{"compound": "Hf(NMe2)4 adsorbed on GaAs(110), with one OH on each top Ga and one H on each top As", "system": "0.74 intact molecules per nm²", "method": "RPBE-D3//r2SCAN+rVV10", "remark": "not checked against measurements; the surface is metastable, as it has a lower form; at best metastable, as a reacted form is lower in r2SCAN+rVV10; a bond of the surface opens", "adsorption energy (negative if bound) [eV]": -1.52}
{"compound": "nitrogen on the oxygen site near the interface of a-Al₂O₃ on a-InGaZnO₄", "system": "at a depth of 6.6 Å in amorphous InGaZnO₄ from interface 2, with 2 Ga, 1 In and 1 Zn nearest neighbors", "method": "HISS", "remark": "one site in one model; a metastable level in HSE06; the glass itself may hold the carrier; includes a wider rearrangement of the stack; not converged with the cell's size; an unsure charge correction; the same calculation in HSE06 missed its lab check", "transition level above valence band of amorphous InGaZnO4 (+5/+4) [eV]": 2.90, "transition level above valence band of amorphous InGaZnO4 (+4/+3) [eV]": 3.24}
{"compound": "IrO2", "space_group": "P42/mnm", "system": "Mo migration by the vacancy mechanism, on Ir's site, paired with a vacancy of Ir", "method": "PBEsol on r2SCAN geometries", "remark": "not checked against measurements", "solute-vacancy binding energy (positive if they attract) [eV]": 1.60}
{"compound": "amorphous InGaZnO4 (cooled at 3 K/ps)", "system": "defect-free", "method": "r2SCAN with semicore states", "remark": "such values missed their lab check, which had only other elements; a learned potential made the glass", "mean size of the quadrupole coupling C_Q of ¹¹⁵In (mean over 8 quenched samples) [MHz]": 223, "mean size of the quadrupole coupling C_Q of ¹¹⁵In (lowest of 8 quenched samples) [MHz]": 196, "mean size of the quadrupole coupling C_Q of ¹¹⁵In (highest of 8 quenched samples) [MHz]": 247, "scatter (1σ) of the mean size of the quadrupole coupling C_Q of ¹¹⁵In (over 8 quenched samples) [MHz]": 15}
{"compound": "trigonal Al₃Ni₂", "space_group": "P3̄m1", "system": "V_Al–S complex, minimum-energy site among the crystallographically distinct Al positions", "method": "r2SCAN+rVV10 on rescaled r2SCAN geometries", "remark": "not checked against measurements; the lowest interstitial has a host atom off its site, which may take a high barrier to reach; in the undisturbed crystal it would dissolve less, bind to vacancies more strongly and perhaps move faster; includes the vacancy's move to another kind of site", "log10 of the vacancies per host atom needed to trap half of the S (100 °C)": -41.6, "log10 of the vacancies per host atom needed to trap half of the S (400 °C)": -23.3, "log10 of the vacancies per host atom needed to trap half of the S (800 °C)": -14.8}
{"compound": "interstitial O near the interface of amorphous Al2O3 on amorphous InGaZn4O7", "system": "0.1 Å into the amorphous Al2O3 from interface 1, bonded to 2 O at charge +2, bonded to 2 Al + 3 Zn at charge -2, Fermi level at the VBM of amorphous InGaZn4O7, against O2 molecules", "method": "HSE06", "remark": "one site in one model; its depth differs with its charge; not checked against measurements", "formation energy (charge +1) [eV]": 0.67}
{"compound": "amorphous In-Ga mixed oxide with a molar In-to-Ga ratio of 1:5", "system": "O vacancy holding one H (charge 0; as H on metal; the missing O was bonded to 3 Ga; nearest metals Ga at 1.9 Å, Ga at 1.9 Å, Ga at 2.5 Å, Ga at 3.3 Å and Ga at 3.5 Å)", "method": "HSE06 on r2SCAN geometries", "remark": "not checked against measurements; a learned potential made the glass; this form is never the stable one in HSE06", "standard deviation of the whole ESR pattern from In, Ga and H hyperfine splittings [mT]": 96.6, "standard deviation of the whole ESR pattern from In, Ga and H hyperfine splittings (without the nucleus that adds most) [mT]": 11.5, "participation ratio of the spin (as a share of a cell of about 180 atoms)": 0.030}
{"compound": "reaction (Cp)* → cyclo[CCHCHCHCH]* + H* on Al-terminated D023-ZrAl3(110)", "method": "optB88-vdW//rev-vdW-DF2", "remark": "not checked against measurements", "reaction energy (each species adsorbed separately) [eV]": 0.25}
{"compound": "cubic CoSi", "space_group": "P2₁3", "system": "free-standing (100) slab, 1.1 nm thick,, film of 20 atomic layers, two mixed Co/Si surfaces cut 0.87 Å above the underlying Co/Si layer, top surface covered with an ordered chlorine adlayer of 5.2 atoms nm⁻²", "method": "RPBE on rescaled r2SCAN geometries", "remark": "functionals differ widely on its moments", "density of states at the Fermi level (per atom of the conductor) [states/(eV atom)]": 0.595}
{"compound": "amorphous In-Zn mixed oxide with a molar In-to-Zn ratio of 1:2", "system": "O atom (bonded to 2 In and 2 Zn; 2.88 Å from the defect) at an O vacancy with one H 4.2 Å away (charge -1; as H on metal; the missing O was bonded to 2 In and 2 Zn; the metals nearest to the vacant site are In at 1.6 Å, Zn at 2.0 Å, Zn at 2.5 Å, In at 3.1 Å and Zn at 3.3 Å)", "method": "r2SCAN", "remark": "not checked against measurements; a learned potential made the glass; it may ionize in a larger cell; metals trap two of the electrons, and in HSE06 such forms are almost never as stable as charge +1; without the cell's charged background, about 0.2 eV higher per unit of positive charge; with the core hole its sign may differ", "initial-state O 1s binding-energy shift (relative to its element's mean in the defect-free film) [eV]": 0.25, "initial-state O 1s binding-energy shift (relative to the same atom without the defect) [eV]": 0.08}
{"compound": "gas-phase abstraction MoH2(EtCp)2 + H → MoH2(cyclo[C(CHCH3)CHCHCHCH])(EtCp) + H2", "method": "ωB97X-D3(BJ)", "reaction entropy at 298 K and 1 bar [J/(mol K)]": 26.8, "zero-point contribution to the reaction enthalpy [kJ/mol]": -11.4}
{"compound": "the reaction Ru(cymene)(chd)* → Ru(cyclo[C(CH(CH3)2)CHCHC(CH2)CHCH])(chd)* + H* on Ru(0001) precovered with 7.5 O per nm²", "system": "1.59 nm² cell, chd: 1,3-cyclohexadiene, cymene: p-cymene", "method": "harmonic transition-state theory on optB88-vdW//rev-vdW-DF2", "remark": "the same calculation in rev-vdW-DF2 missed its lab check on clean surfaces' barriers; includes a transfer of charge that depends on the cell, and is probably overstated; may be too fast, as any rise to the separated fragments isn't counted", "log10 of the forward rate constant in s⁻¹ (200 °C)": 5.6, "log10 of the forward rate constant in s⁻¹ (300 °C)": 6.8, "log10 of the forward rate constant in s⁻¹ (400 °C)": 7.6}
{"compound": "bare In₀.₅Ga₀.₅As(110) surface", "system": "Cl atom (bonded to Ga of the surface) of reacted SiCl4 (split into Cl3Si (on As) and Cl (on Ga)), adsorbed at a surface density of 0.69 × 10¹⁴ per cm²", "method": "HSE06 ΔSCF on r2SCAN+rVV10 geometries", "remark": "not checked against measurements; the alloy is an ordered stand-in; other products may be lower", "core-level Cl 2p3/2 binding-energy shift (relative to Cl bonded to Si in gaseous SiCl4) [eV]": -3.99}
{"compound": "SiO₂(101) (α-cristobalite, 4.9 single silanols/nm²)", "system": "reaction O-SnI3* + H2O → O-SnI2(OH)* + HI (co-reactant's ligand exchange; following O-H* + SnI4 → O-SnI3* + HI; the grafted Sn is bonded to one O of the surface), lateral cell size 1.63 nm²", "method": "HSE06-D3(BJ)//r2SCAN+rVV10 with a CCSD(T) cluster correction", "remark": "r2SCAN+rVV10 missed its lab check on barriers; the saddle may be that of another motion", "activation barrier (from the adsorbed state) [eV]": 1.26, "transition-state energy (relative to the separated reactants) [eV]": 0.56, "reverse barrier (from an intermediate) [eV]": 0.28, "overall barrier (largest rise from any state to a later one, desorption included) [eV]": 1.40}
{"compound": "six-coordinate site of α-AlF₃(011̄2)", "system": "reaction AlH2* + F* + H2(g) → AlH3* + HF(g) at a top Al atom (originally bonded to 6 F), A = 1.92 nm² per surface cell", "method": "rev-vdW-DF2//r2SCAN+rVV10", "remark": "not checked against measurements", "reaction energy of the ligand's uptake [eV]": 2.11}
{"compound": "dissociative attachment process e + NbF₅(AsH₃) → F⁻ + NbF₄(AsH₃) in the gas phase", "method": "CCSD(T)//ωB97X-D3(BJ)", "remark": "not checked against measurements", "thermochemical threshold energy at 0 K [eV]": 2.03}
{"compound": "cubic TiN", "space_group": "Fm3̄m", "system": "vanadium at the titanium position", "method": "RPBE on r2SCAN geometries", "magnetic moment of V [μB]": 0.91}
{"compound": "tetragonal GeO₂", "system": "technetium at the germanium position (Tc_{Ge}), charge +1, spin 1, about C2h symmetry, nucleus: O with 2 Ge at 1.88 to 1.92 Å and 1 Tc at 1.94 Å, 1.94 Å from the atom with the most spin, mean of 2 alike", "method": "PBEsol on HSE06 geometries", "remark": "the ground state is unsure", "isotropic ¹⁷O hyperfine coupling a [MHz]": -0.66, "axial ¹⁷O hyperfine coupling b (A∥ = a + 2b) [MHz]": -5.30, "quadrupole coupling eQVzz/h of ¹⁷O [MHz]": 5.58, "net spin on the atom (in its Voronoi cell) [electrons]": 0.106}
{"compound": "trigonal Ta₂N", "space_group": "P3̄1m", "system": "chromium diffusion via vacancies, substitutional on the Ta site, paired with V_Ta", "method": "RPBE on r2SCAN geometries", "remark": "not checked against measurements; activation energies built on it missed their lab check", "migration barrier (within the (001) plane) [eV]": 2.87, "upper bound on the migration barrier (in all three dimensions) [eV]": 3.59, "top of the highest hop in which the guest moves (above the lowest guest-vacancy pair) [eV]": 2.67}
{"compound": "gas-phase adduct of Al(C₂H₅)(NH₂)₂ with NH₃ preceding protonolysis to Al(NH₂)₃ and C₂H₆", "system": "in the singlet electronic state", "method": "ωB97X-D3(BJ)", "entropy at 298 K and 1 bar relative to the separated reactants [J/(mol K)]": -125.0, "total Hirshfeld charge on the first reactant's atoms [e]": -0.28}
{"compound": "(2×2) N-adatom reconstruction of InN(0001) (otherwise H-covered)", "system": "reaction Cl* + H* → HCl(g) (recombinative desorption) at an adatom and the nearest rest atom (N-H and In-Cl), lateral cell area of 1.30 nm²", "method": "r2SCAN+rVV10", "remark": "this method missed its lab check on barriers; a structure isn't fully relaxed; no saddle was found", "activation barrier [eV]": 4.31}
{"compound": "amorphous Y2Si2O7", "system": "one Ar atom, at one cell's bottleneck, in a ring of 2 Y, 3 Si and 5 O atoms, centred 1.68 Å from the nearest atom of the undisturbed glass, closest contact Ar to O 2.43 Å, at the transition state", "method": "r2SCAN+rVV10", "remark": "a learned potential made the glass", "harmonic wavenumber of the guest with the glass held still (highest mode) [cm-1]": 310, "harmonic wavenumber of the guest with the glass held still (2nd highest mode) [cm-1]": 200}
{"compound": "clean rutile TiO₂(110)", "system": "reaction H2O → OH* + H* (dissociative adsorption), lateral cell area of 1.15 nm²", "method": "r2SCAN+rVV10", "remark": "sensitive to the slab's thickness", "zero-point correction to the activation barrier (from the adsorbed state) [eV]": -0.13, "zero-point correction to the transition-state energy (relative to the separated reactants) [eV]": -0.02, "zero-point correction to the adsorption energy before reaction [eV]": 0.11, "zero-point correction to the reaction energy (from the separated reactants to the product) [eV]": 0.05}
{"compound": "amorphous Ga-Zn mixed oxide with a molar Ga-to-Zn ratio of 5:1", "system": "Ga atom (neighbours O at 1.85, 1.85, 1.86 and 1.92 Å; nearest metal Ga at 3.00 Å; 2.15 Å from the defect) at an O vacancy with one H 2.3 Å away (charge 0; as H on metal; the missing O was bonded to 3 Ga; the metals nearest to the vacant site are Ga at 1.8 Å, Ga at 2.0 Å, Ga at 2.2 Å, Ga at 3.1 Å and Zn at 3.4 Å)", "method": "LAK on r2SCAN geometries", "remark": "a learned potential made the glass; this form is never the stable one in HSE06", "net s spin on the atom (in its PAW sphere) [electrons]": 0.001, "net p spin on the atom (in its PAW sphere) [electrons]": 0.007, "net d spin on the atom (in its PAW sphere) [electrons]": 0.008}
{"compound": "gaseous Nb(SiMe3)Cl4⁺", "system": "doublet, rearranged, cation of: tetrachloro(trimethylsilyl)niobium", "method": "ωB97X-D3(BJ)", "zero-point energy [eV]": 3.212}
{"compound": "HF attack on a SiF₃-NHCH₃ cluster representing SiCN with Si–N bond rupture in aqueous medium", "system": "3 additional explicit water molecules, 1 M etchant, associative mechanism", "method": "r2SCAN-D4/SMD//B3LYP-D4", "remark": "this method missed its lab check; ωB97M-V's Si-N barriers are far below those from measured etch rates", "Gibbs energy barrier at 25 °C (largest rise from the reactants or any minimum reached first) [kJ/mol]": 72.1, "log10 of the Eyring rate per bond in s⁻¹ (25 °C, 1 mol/L of etchant)": 0.2}
{"compound": "interstitial Si near the interface of SiO2 on Si(001) (model 3)", "system": "5.4 Å into the Si from interface 1, bonded to 4 Si at charge +2, bonded to 4 Si at charge -1, Fermi level at the VBM of Si, against Si", "method": "HISS", "remark": "one site in one model; the defect moves or rebonds away from this site; not checked against measurements", "formation energy (charge 0) [eV]": 4.48, "formation energy (charge -1) [eV]": 5.97}
{"compound": "the gas-phase ligand exchange ReF6 + SiH2Cl2 → ReHF5 + SiHCl2F", "method": "transition-state theory with Eckart tunneling on ωB97M-V//ωB97X-D3(BJ)", "remark": "not checked against measurements; strong spin-orbit coupling is left out", "log10 of the reaction probability per collision (100 °C, high-pressure limit)": -16.6, "log10 of the reaction probability per collision (200 °C, high-pressure limit)": -14.2, "log10 of the reaction probability per collision (300 °C, high-pressure limit)": -12.7, "log10 of the reaction probability per collision (400 °C, high-pressure limit)": -11.6}
{"compound": "surface reaction SiHCl₃_ad → SiHCl₂_ad + Cl_ad on Si-terminated WSi₂(112) (tetragonal phase) in the presence of 6.4 coadsorbed Br per nm²", "system": "lateral cell area: 1.24 nm²", "method": "rev-vdW-DF2", "remark": "this method missed its lab check on clean surfaces' barriers; the surface itself rearranges; the layer has a lower arrangement that the search missed; the barrier may be too high, as the path starts above the reactants' lowest state; the layer rearranges into a higher form than its reference, and a lower one may exist", "activation barrier from the adsorbed reactant [eV]": 2.03}
{"compound": "a Si vacancy near the interface of HfSiO4 on Si(001)", "system": "1.8 Å into the Si from interface 1, the upper (001) face of Si against HfSiO4, at a site bonded to 4 Si, Fermi level at the VBM of Si, against Si", "method": "r2SCAN", "remark": "one site in one model; the defect moves or rebonds away from this site; not converged with the cell's size; not checked against measurements", "formation energy (charge -2) [eV]": 4.00}
{"compound": "hydroxylated (111) surface of bixbyite-type In₂O₃ with a bridging OH coverage of 3.4 nm⁻²", "system": "surface In atom (bonded to 5 O, and to O of the adsorbate; 1.2 Å below the adsorbate-free surface's top heavy atom; In-O 2.09 to 2.48 Å, In-adsorbate O 2.12 Å) beside intact adsorbed HCOOH, adsorbed at a surface density of 0.56 × 10¹⁴ per cm²", "method": "PBEsol ΔSCF on r2SCAN+rVV10 geometries", "remark": "at best metastable, as a reacted form is lower", "core-level In 3d5/2 binding-energy shift (relative to the substrate's own line) [eV]": 0.48}
{"compound": "slab of GaN(0001) passivated with OH on ¾ of its uppermost Ga atoms and H₂O on the remaining ¼, at an added HCl coverage of 7.6 per nm²", "system": "removal of one surface atom as GaCl3(g), A = 1.05 nm² per surface cell", "method": "HSE06//r2SCAN+rVV10", "remark": "not checked against measurements; a rebuilt layer, which a real surface needn't reach; an upper bound; the polar slab has an unscreened field; the starting surface has a lower form", "removal energy (at the easiest site found, with any ligands taken from the surface) [eV]": 2.50}